Sr2GaSbP (P21/m), (100) surface, 13.9 Å film by HSE (remark: doubtful: it includes the strain energy of another functional's geometry) -> surface energy σ 0.3 J m⁻²
Zr₆PtPd (I4/mmm), (100)-oriented surface, 11.7 Å thick layer by HSE12s (remark: doubtful: it includes the strain energy of another functional's geometry) -> surface energy σ 1.7 J m⁻²
LaBiO3 (P21/c), (010) surface, 6.3 Å film by GGA-PBEsol -> surface energy σ 0.4 J m⁻²
Y₃Rh₂PdIn₃ (P6̄2m), (101̄0)-oriented surface, 19.4 Å thick layer by GGA-PBEsol -> surface energy σ 1.4 J m⁻²
Ba₃LaAg₄ (P4/mmm), (110)-oriented surface, 11.1 Å thick layer by HSE (remark: doubtful: it includes the strain energy of another functional's geometry) -> surface energy σ 0.5 J m⁻²
HfGe₂BiO₈ (I4̄m2), (100)-oriented surface, 3.4 Å thick layer by DFT-LDA (remark: doubtful: it includes the strain energy of another functional's geometry) -> surface energy σ 1.0 J m⁻²
YP₅ (yttrium pentaphosphide) (P2₁/m), (001)-oriented surface, 5.2 Å thick layer by GAM -> surface energy σ 0.7 J m⁻²
ZrNb₂N (P4/nmm), (100)-oriented surface, 8.2 Å thick layer by r²SCAN -> surface energy σ 2.4 J m⁻²
RhCu (I41/amd), (110) surface, 11.7 Å film by GGA-PBEsol -> surface energy σ 2.3 J m⁻²
zinc-blende beryllium polonide, (110)-oriented surface, 12.3 Å thick layer by HSE -> surface energy σ 0.3 J m⁻²
Tl₂CO₃ (thallium carbonate) (C2/m), (001)-oriented surface, 12.8 Å thick layer by DFT-LDA (remark: doubtful: it includes the strain energy of another functional's geometry) -> surface energy σ 0.2 J m⁻²
Mg2Pd3Sn (P-3m1), (10-10) surface, 7.8 Å film by r²SCAN -> surface energy σ 1.2 J m⁻²
Al₂SiS (I4̄2d), (110)-oriented surface, 11.7 Å thick layer by r²SCAN -> surface energy σ 0.8 J m⁻²
Mg₆Y₂Zr (P6/mmm), (112̄0)-oriented surface, 8.9 Å thick layer by WC -> surface energy σ 1.1 J m⁻²
BaAl₂Te₄ (P4/nbm), (101)-oriented surface, 5.2 Å thick layer by MACE-MPA-0 (machine-learned potential) -> surface energy σ 0.2 J m⁻²
TiNiGe₂ (P4/nmm), (100)-oriented surface, 7.4 Å thick layer by HSE03 (remark: doubtful: it includes the strain energy of another functional's geometry) -> surface energy σ 1.7 J m⁻²
YHf₂Rh₃ (P4/mmm), (101)-oriented surface, 9.2 Å thick layer by PET-OMat-S (machine-learned potential) -> surface energy σ 1.7 J m⁻²
CuZrP2 (P4/nmm), (100) surface, 5.3 Å film by BLYP (remark: doubtful: it includes the strain energy of another functional's geometry) -> surface energy σ 1.1 J m⁻²
V8Sn (I4/mmm), (101) surface, 11.5 Å film by PET-OMat-S (machine-learned potential) -> surface energy σ 2.2 J m⁻²
Pt₄In (Imma), (001)-oriented surface, 6.9 Å thick layer by HISS (remark: doubtful: it includes the strain energy of another functional's geometry) -> surface energy σ 1.7 J m⁻²
YNiP₂ (I4̄m2), (100)-oriented surface, 5.7 Å thick layer by r2SCAN+rVV10 -> surface energy σ 1.9 J m⁻²
HfNb₂N (P4/nmm), (100)-oriented surface, 9.7 Å thick layer by PET-OMat-S (machine-learned potential) -> surface energy σ 2.1 J m⁻²
Al2PSb (I-42d), (110) surface, 6.2 Å film by DFT-LDA (remark: doubtful: it includes the strain energy of another functional's geometry) -> surface energy σ 0.9 J m⁻²
Rh₂WO₆ (P4₂/mnm), (001)-oriented surface, 9.0 Å thick layer by BLYP (remark: doubtful: it includes the strain energy of another functional's geometry) -> surface energy σ 1.2 J m⁻²
Pt₃S₂Se₂Te₂ (C2/m), (110)-oriented surface, 11.0 Å thick layer by GGA-PBEsol -> surface energy σ 0.9 J m⁻²
Mg₂Rh₂Si (P4/mbm), (100)-oriented surface, 9.1 Å thick layer by DFT-LDA (remark: doubtful: it includes the strain energy of another functional's geometry) -> surface energy σ 2.1 J m⁻²
TaNbCN (P3m1), (11-20) surface, 8.9 Å film by r²SCAN -> surface energy σ 2.8 J m⁻²
Ti₃Ga (Pm3̄m), (111)-oriented surface, 9.2 Å thick layer by r²SCAN -> surface energy σ 2.0 J m⁻²
LaPtGe₃ (P2/m), (110)-oriented surface, 12.0 Å thick layer by rev-vdW-DF2 (remark: doubtful: it includes the strain energy of another functional's geometry) -> surface energy σ 1.1 J m⁻²
CsLiTlBi (R3m), (11-20) surface, 9.8 Å film by optB88-vdW (remark: doubtful: it includes the strain energy of another functional's geometry) -> surface energy σ 0.4 J m⁻²
Sc2PAs (R-3m), (11-20) surface, 3.8 Å film by GGA-PBEsol -> surface energy σ 1.4 J m⁻²
Mg₂ZnS₂Se (Cmc2₁), (100)-oriented surface, 17.9 Å thick layer by r²SCAN -> surface energy σ 0.6 J m⁻²